Simulation summary

the reaction Rh(C2H4)2(acac)* → Rh(C2H4)(acac)* + C2H4* on Rh(111) precovered with 5.1 C2H5 per nm², 1.57 nm² cell, acac: acetylacetonate by RPBE//rev-vdW-DF2 (remark: the barrier may be too high, as the path starts above the reactants' lowest state; no saddle, and the path may rise further; the reactant is unbound in this method, so this means little) -> top of the proposed energy profile, referenced to the adsorbed reactant 2.62 eV
SiI3(ads) → SiI2(ads) + I(ads) on CoSi2(110) with mixed Co/Si termination by rev-vdW-DF2 (remark: this method missed its lab check; no saddle, as the path falls straight to the products) -> top of the proposed energy profile, referenced to the adsorbed reactant 0.07 eV